Within RPBE//rev-vdW-DF2, the reaction ZrHCp2Cl* + H* → ZrCp2Cl* + H2* on Al-terminated D023-ZrAl3(110) (remark: this method puts whole depositions too far uphill) is found to have a reaction energy (each species adsorbed separately) of 0.59 eV.

The reaction O-H* + O-Zr(NMe2)3* → (O)2Zr(NMe2)2* + HNMe2 (later ligand exchange; following O-H* + Zr(NMe2)4 → O-Zr(NMe2)3* + HNMe2; the grafted Zr is bonded to two O of the surface) on hydroxylated monoclinic HfO2(-111), with 2.3 terminal OH and 2.3 bridging OH per nm² (1.31 nm² cell) was studied in r2SCAN+rVV10 (remark: not checked against measurements; other bonds change too), where its reaction energy (to the separated products) equals 2.00 eV, its reaction energy (to the adsorbed products, before desorption) equals 0.46 eV and its desorption energy of the gaseous product equals 1.54 eV.

The etch step *ReO2 + *O → ReO3(g) (the Re is an adatom, and takes O from the terrace) on Re(0001) + 3.8 O nm⁻² (terrace) (1.05 nm² cell) was studied in rev-vdW-DF2//r2SCAN+rVV10 (remark: not checked against measurements), where its reaction energy (to the adsorbed products, before desorption) equals 0.63 eV and its reaction energy (to the adsorbed product in its lowest form found) equals 0.46 eV.

the reaction Al(iPr-amd)Cl* → Al(iPr-amd)* + Cl* on Al-terminated Ni2Al3(10-11) (iPr-amd: N,N'-diisopropylacetamidinate) was studied in rev-vdW-DF2 (remark: this method puts whole depositions too far uphill), where its reaction energy (each species adsorbed separately) equals 0.22 eV.

The reaction Si-H + HBr → Si-Br + H2 of one molecule with one Si-H bond in amorphous hydrogenated silicon carbonitride (a-SiCN:H) containing 21 at.% hydrogen (Si46N32C26H28 model) (at one 1.49 Å bond picked as typical, with the attacked Si bonded to 1 H, 1 N and 2 C, and the leaving H to 1 Si) was studied in r2SCAN on r2SCAN+rVV10 geometries (remark: the same calculation in r2SCAN+rVV10 missed its lab check on reaction energies; the glass is a bond-switching model; this glass's gap and easiest reactions may be those of defects), where its reaction energy (from the free gas and the empty glass, with the by-product removed to the gas, negative if favourable) equals -0.41 eV.

Within rev-vdW-DF2, the reaction Ni(CH2CHCH2)(Cp)* + H* → Ni(Cp)* + CH3CHCH2* on Al-terminated NiAl(100) (remark: this method puts whole depositions too far uphill) is found to have a reaction energy (each species adsorbed separately) of -0.95 eV.

Within rev-vdW-DF2, *SiF3 → *SiF2 + *F over Ir(100) (remark: not checked against measurements) is found to have a reaction energy (each species adsorbed separately) of 0.75 eV.

the reaction SiH3I* → SiH2I* + H* on Si-terminated HfSi(210) (axes b < c < a) was studied in optB88-vdW//rev-vdW-DF2 (remark: not checked against measurements), where its reaction energy (each species adsorbed separately) equals 0.03 eV.

Within RPBE//rev-vdW-DF2, H2O* → OH* + H* on Cp-precovered Ru(10-15) (1.8 Cp/nm²) (1.69 nm² cell) (remark: not checked against measurements) is found to have a reaction energy (each species adsorbed separately) of -0.83 eV.

The reaction La-O-H* + SiH(NMe2)3 → La-O-SiH(NMe2)2* + HNMe2 (next cycle's ligand exchange; following O-H* + LaCp3 → O-La(C5H5)2* + CpH and then O-La(C5H5)2* + H2O → O-La(C5H5)(OH)* + CpH and then O-La(C5H5)(OH)* + H2O → O-La(OH)2* + CpH; the grafted La is bonded to two O and two OH of the surface) on (101) surface of α-cristobalite SiO2 with 4.9 Q³ silanols per nm² (1.63 nm² cell) was studied in r2SCAN+rVV10 (remark: not checked against measurements; the by-product is still bonded; the reference surface relaxed to a lower form; the starting fragment isn't quite the equation's), where its reaction energy (from the separated reactants to the adsorbed products, before desorption) equals -1.60 eV and its desorption energy of the gaseous product equals 0.67 eV.

the reaction Ni(tmeda)Cl2* + Zn* → Ni(tmeda)Cl* + ZnCl* on Ni(111) (tmeda: tetramethylethylenediamine) was studied in rev-vdW-DF2 (remark: this method puts whole depositions too far uphill), where its reaction energy (each species adsorbed separately) equals -0.89 eV.

the surface reaction SiH2I2(ads) → SiHI2(ads) + H(ads) on Co/Si-terminated CoSi(100) initially covered with 5.1 I adatoms per nm² (1.17 nm² cell) was studied in optB88-vdW//rev-vdW-DF2 (remark: not checked against measurements; it may split as it lands; the layer rearranges into a higher form than its reference, and a lower one may exist; the search may have missed a lower arrangement of the layer), where its reaction energy (each species adsorbed separately) equals 0.37 eV.

The reaction Al-N + CH3OH → Al-OCH3 + H-N of one molecule with one Al-N bond in vitreous AlN (mean over 3 typical bonds) was studied in rev-vdW-DF2 on r2SCAN+rVV10 geometries (remark: the same calculation in r2SCAN+rVV10 missed its lab check on reaction energies; a learned potential made the glass; the search is unsure in glasses with a metal; many such bonds gave no path; at some sites the attacked bond doesn't fully break), where its reaction energy (from the free gas and the empty glass, negative if favourable) equals 4.84 eV.

The reaction Si-O + CH3OH → Si-OCH3 + H-O of one molecule with one Si-O bond in vitreous HfSiO4 (lowest found in a search over such bonds) was studied in r2SCAN on r2SCAN+rVV10 geometries (remark: the same calculation in r2SCAN+rVV10 missed its lab check on reaction energies; a learned potential made the glass; the search is unsure in glasses with a metal), where its reaction energy (from the free gas and the empty glass, negative if favourable) equals -0.59 eV.

reaction of adsorbed Mo(acac)2 with adsorbed O to Mo(acac)* + CH3C(O)2CHC(CH3)O* on Mo(111) (acac: acetylacetonate) was studied in RPBE//rev-vdW-DF2 (remark: this method puts whole depositions too far uphill), where its reaction energy (each species adsorbed separately) equals 0.42 eV.

the conversion of adsorbed CH3C(CH2)(CH3)NH2 and adsorbed oxygen into adsorbed CH3C(CH)(CH3)NH2 and adsorbed OH on W(110) was studied in optB88-vdW//rev-vdW-DF2 (remark: not checked against measurements), where its reaction energy (each species adsorbed separately) equals 0.62 eV.

Within rev-vdW-DF2, the reaction Al(N(CH3)2)2(hfac)* → Al(N(CH3)2)(hfac)* + N(CH3)2* on Al/Cu-terminated η2-CuAl(001) (axes b < c < a) (hfac: hexafluoroacetylacetonate) (remark: this method puts whole depositions too far uphill) is found to have a reaction energy (each species adsorbed separately) of -0.20 eV.

The reaction Cl* + H* → HCl(g) (recombinative desorption) at two top atoms that face each other across a trough (Ge-Cl and Ge-H) on otherwise H-covered Ge(110) (1.36 nm² cell) was studied in RPBE//r2SCAN+rVV10 (remark: not checked against measurements), where its reaction energy (to the separated products) equals 1.77 eV.

Within r2SCAN+rVV10//rev-vdW-DF2, SiH2I2(ads) → SiH2I(ads) + I(ads) on Si-terminated Mo3Si(110), N(CH3)2-precovered at 3.7 nm⁻² (1.35 nm² cell) (remark: not checked against measurements; the layer rearranges into a higher form than its reference, and a lower one may exist; the search may have missed a lower arrangement of the layer) is found to have a reaction energy (each species adsorbed separately) of -0.45 eV.

Within RPBE//rev-vdW-DF2, the reaction Co(PF3)4* → Co(PF3)3* + PF3* on Co/Si-terminated CoSi2(110) (remark: this method puts whole depositions too far uphill) is found to have a reaction energy (each species adsorbed separately) of -2.54 eV.

The reaction N-TaCl4* + N2H4 → N-TaCl3(NHNH2)* + HCl (co-reactant's ligand exchange; following N-H* + TaCl5 → N-TaCl4* + HCl; the grafted Ta is bonded to one N of the surface; one surface proton has also moved) on β-Si3N4(0001) functionalized with 6.0 NH2 and 6.0 NH per square nanometer (1.50 nm² cell) was studied in HSE06-D3(BJ)//r2SCAN+rVV10 with a ωB97M-V cluster correction (remark: not checked against measurements; other bonds change too), where its reaction energy (from the separated reactants to the separated products) equals 1.28 eV, its reaction energy (from the separated reactants to the adsorbed products, before desorption) equals 0.39 eV and its desorption energy of the gaseous product equals 0.88 eV.

the splitting of surface-bound Si2H6 into 2 surface-bound SiH3 fragments on rhodium(211) with a pre-existing chlorine coverage of 5.6 atoms per nm² (1.07 nm² cell) was studied in r2SCAN+rVV10//rev-vdW-DF2 (remark: not checked against measurements; an adsorbed state may be short-lived; only a state on top of the layer, and a chemisorbed one may have been missed; it may split as it lands; the slab's lower magnetic state isn't used), where its reaction energy (each species adsorbed separately) equals -4.96 eV.

The reaction Zr-O + H2 → Zr-H + H-O of one molecule with one Zr-O bond in vitreous Zr2Al2O7 (at one 2.21 Å bond picked as typical, with the attacked Zr bonded to 7 O, and the leaving O to 2 Al and 1 Zr at angles of 97° and 139° to the bond) was studied in r2SCAN+rVV10 (remark: this method missed its lab check on reaction energies; a learned potential made the glass; other bonds change too; the search is unsure in glasses with a metal; the attacked bond doesn't fully break), where its reaction energy (from the free gas and the empty glass, negative if favourable) equals 2.01 eV.

the reaction COH* → CO* + H* on Hf/N-terminated HfN(100) was studied in r2SCAN+rVV10//rev-vdW-DF2 (remark: not checked against measurements), where its reaction energy (each species adsorbed separately) equals -1.46 eV.

Within r2SCAN+rVV10, the reaction H(g) + H* → H2(g) (abstraction by a radical) at a surface Si atom on H-covered 3C-SiC(001)-2×1 (1.52 nm² cell) (remark: not checked against measurements) is found to have a reaction energy (from the separated reactants to the separated products) of -0.94 eV, a reaction energy (from the separated reactants to the adsorbed products, before desorption) of -0.97 eV and a desorption energy of the gaseous product of 0.03 eV.

Within r2SCAN on r2SCAN+rVV10 geometries, the reaction La-O + HBr → La-Br + H-O of one molecule with one La-O bond in vitreous La2Si2O7 (at one 2.52 Å bond picked as typical, with the attacked La bonded to 8 O, and the leaving O to 1 Si and 3 La at angles of 96°, 113° and 125° to the bond) (remark: the same calculation in r2SCAN+rVV10 missed its lab check on reaction energies; a learned potential made the glass; other bonds change too; the search is unsure in glasses with a metal; the molecule falls apart with no barrier; the attacked bond doesn't fully break) is found to have a reaction energy (from the free gas and the empty glass, negative if favourable) of 1.04 eV.

The reaction Ti-O + H2S → Ti-SH + H-O of one molecule with one Ti-O bond in amorphous TiO2 (at one 1.94 Å bond picked as typical, with the attacked Ti bonded to 6 O, and the leaving O to 3 Ti at angles of 113° and 134° to the bond) was studied in rev-vdW-DF2 on r2SCAN+rVV10 geometries (remark: the same calculation in r2SCAN+rVV10 missed its lab check on reaction energies; a learned potential made the glass; other bonds change too; the search is unsure in glasses with a metal; the molecule splits at another bond first), where its reaction energy (from the free gas and the empty glass, negative if favourable) equals 1.75 eV.

Within PBE0-D3(BJ) on r2SCAN+rVV10 geometries, the reaction La-O + HBr → La-Br + H-O of one molecule with one La-O bond in vitreous La2O3 (at one 2.46 Å bond picked as typical, with the attacked La bonded to 7 O, and the leaving O to 4 La at angles of 104°, 106° and 135° to the bond) (remark: the same calculation in r2SCAN+rVV10 missed its lab check on reaction energies; a learned potential made the glass; other bonds change too; the search is unsure in glasses with a metal; the molecule falls apart with no barrier; the attacked bond doesn't fully break; includes a lasting rearrangement of the glass) is found to have a reaction energy (from the free gas and the empty glass, negative if favourable) of -1.61 eV.

The reaction Sn-O + HF → Sn-F + H-O of one molecule with one Sn-O bond in vitreous ZnSnO3 (mean over 3 typical bonds) was studied in r2SCAN+rVV10 (remark: this method missed its lab check on reaction energies; a learned potential made the glass; the search is unsure in glasses with a metal; many such bonds gave no path; at some sites the attacked bond doesn't fully break; at some sites it includes a lasting rearrangement of the glass), where its reaction energy (from the free gas and the empty glass, negative if favourable) equals -0.44 eV.

Within optB88-vdW//rev-vdW-DF2, the reaction Ti(CH2)* → Ti* + CH2* on Si/Ti-terminated C54-TiSi2(131) (axes a < b < c) (remark: this method puts whole depositions too far uphill) is found to have a reaction energy (each species adsorbed separately) of -0.08 eV.

Within optB88-vdW//rev-vdW-DF2, the reaction MoF5* → MoF4* + F* on Mo/Si-terminated tetragonal MoSi2(110) (remark: this method puts whole depositions too far uphill) is found to have a reaction energy (each species adsorbed separately) of -0.63 eV.

Within r2SCAN+rVV10//rev-vdW-DF2, dissociation of adsorbed cyclo[C(CH3)(SiCl3)CHCHCHCH] into adsorbed MeCp and adsorbed SiCl3 on Si-terminated ZrSi2(021), with axes c < a < b (remark: not checked against measurements) is found to have a reaction energy (each species adsorbed separately) of -1.08 eV.